Calculated properties

[r2SCAN] TaN [P-6m2], WC-type structure, under a constant hydrostatic pressure of 4 GPa, in tension along [0001], other stresses relaxed, stress and strain counted from the hydrostatic state (remark: past the first instability in r2SCAN): volume change (at 32.5% tensile strain) = 26.8 %, volume change (at 35% tensile strain) = 29.1 %, volume change (at 37.5% tensile strain) = 30.9 %
[r2SCAN] Rh [Fm-3m, cubic], (111)[11-2] shear at a constant hydrostatic pressure of 4 GPa, other stress components relaxed, stress and strain relative to the hydrostatic state: volume change (at 17.5% shear strain) = 1.2 %
[r2SCAN] SiO2 [P3121], α-quartz structure, in biaxial tension in (11-20), equal strains in the plane, free along its normal: volume change (at 0.8% biaxial strain) = 1.4 %, volume change (at 2% biaxial strain) = 3.7 %, volume change (at 4% biaxial strain) = 8.0 %, volume change (at 4.5% biaxial strain) = 9.2 %, volume change (at 5% biaxial strain) = 10.4 %, volume change (at 6% biaxial strain) = 11.8 %
[r2SCAN] LiTaO3 [R3c, rhombohedral], LiNbO3-type structure, in hydrostatic tension: volume change (at 6% mean linear strain) = 19.1 %, volume change (at 8% mean linear strain) = 25.9 %
[r2SCAN] TiN [Fm-3m], in shear on (001) along [110], other stresses relaxed: volume change (at 21% shear strain) = 0.4 %, volume change (at 24.5% shear strain) = 0.8 %, volume change (at 28% shear strain) = 1.5 %, volume change (at 31.5% shear strain) = 2.5 %
[r2SCAN] GaAs [F-43m, cubic], sheared along [110] on (001), cell otherwise free to relax: volume change (at 21% shear strain) = 1.0 %, volume change (at 24.5% shear strain) = 1.3 %, volume change (at 28% shear strain) = 1.8 %, volume change (at 31.5% shear strain) = 2.6 %, volume change (at 35% shear strain) = 7.6 %
[r2SCAN] Pd [Fm-3m, cubic], under uniaxial tension along [110], all other stress components relaxed (remark: a lower, probably false magnetic state was set aside; run without spin, though a magnetic state lies lower at the highest stress): volume change (at 1% tensile strain) = 0.2 %, volume change (at 2.5% tensile strain) = 0.5 %, volume change (at 3.8% tensile strain) = 0.6 %, volume change (at 4.4% tensile strain) = 0.7 %, volume change (at 5% tensile strain) = 0.7 %, volume change (at 7.5% tensile strain) = 1.0 %
[r2SCAN] Si [Fd-3m, cubic], ordered substitutional alloy with As occupying 1/16 of the Si sites, charge-neutral Si15As cell with F-43m symmetry, under [111] uniaxial tensile stress, remaining stresses zero: volume change (at 15% tensile strain) = 10.7 %, volume change (at 17.5% tensile strain) = 12.9 %, volume change (at 20% tensile strain) = 15.3 %, volume change (at 22.5% tensile strain) = 17.9 %